1. anosovite-type tritantalum pentanitride: revPBE (remark: the highest polar mode's) TO phonon at Γ 811 cm⁻¹
2. cubic silicon diphosphate in Pa-3: r²SCAN+rVV10 (remark: the highest polar mode's) TO phonon at Γ 1226 cm⁻¹
3. cubic nickelous oxide: vdW-DF2 TO phonon at Γ 305 cm⁻¹; vs observed: zone-centre TO phonon = 400 cm⁻¹ (298 K, green NiO, infrared)
4. tetragonal calcium wolframate: RPBE (remark: the highest polar mode's) TO phonon at Γ 760 cm⁻¹
5. rock-salt RbBr in Fm-3m: LAK TO phonon at Γ 98.0 cm⁻¹; vs observed: zone-centre TO phonon = 88.02 cm⁻¹ (rock salt)
6. indium monoarsenide: r2SCAN meta-GGA TO phonon at Γ 210 cm⁻¹; vs observed: zone-centre TO phonon = 218 cm⁻¹ (table mostly at 300 K)
7. rock-salt potassium bromide in Fm-3m: PBE0 TO phonon at Γ 105 cm⁻¹; vs observed: zone-centre TO phonon = 120 cm⁻¹ (NaCl structure, 90 K, inelastic neutron scattering)
8. zinc-blende GaAs in F-43m: AM05 TO phonon at Γ 261 cm⁻¹; vs observed: zone-centre TO phonon = 268.7 cm⁻¹ (from oscillator fit to reflectivity, infrared reststrahlen reflectivity)